DFT results

CaBa2B2S6 (C2/m) was studied in r²SCAN, where its Ba phonon band center equals 74 cm⁻¹, its Ca phonon band center equals 182 cm⁻¹, its B phonon band center equals 624 cm⁻¹ and its S phonon band center equals 226 cm⁻¹.
BaAg2O2 (I41/amd) was studied in r²SCAN, where its Ag phonon band center equals 107 cm⁻¹, its Ba phonon band center equals 90 cm⁻¹ and its O phonon band center equals 334 cm⁻¹.
MoMg3O6 (R3) was studied in r²SCAN, where its Mg phonon band center equals 319 cm⁻¹, its Mo phonon band center equals 267 cm⁻¹ and its O phonon band center equals 453 cm⁻¹.
Within r2SCAN+U+rVV10, FeOCl (iron(III) oxychloride) (Pmmn) is found to have a Fe phonon band center of 234 cm⁻¹, an O phonon band center of 438 cm⁻¹ and a Cl phonon band center of 186 cm⁻¹.
Within r2SCAN+U, MnFe2Sb2(PO4)6 (R-3) is found to have a Mn phonon band center of 128 cm⁻¹, a Fe phonon band center of 255 cm⁻¹, a Sb phonon band center of 248 cm⁻¹, a P phonon band center of 648 cm⁻¹ and an O phonon band center of 516 cm⁻¹.
Ca3Ga2Si3O12 (Ia-3d) was studied in r²SCAN, where its Ca phonon band center equals 245 cm⁻¹, its Ga phonon band center equals 232 cm⁻¹, its Si phonon band center equals 579 cm⁻¹ and its O phonon band center equals 502 cm⁻¹.
HfAsO4F (C2/m) was studied in r²SCAN, where its Hf phonon band center equals 160 cm⁻¹, its As phonon band center equals 353 cm⁻¹, its O phonon band center equals 479 cm⁻¹ and its F phonon band center equals 318 cm⁻¹.
Sm2OSeF2 (P63/m) was studied in r²SCAN, where its Sm phonon band center equals 136 cm⁻¹, its O phonon band center equals 416 cm⁻¹, its Se phonon band center equals 142 cm⁻¹ and its F phonon band center equals 284 cm⁻¹.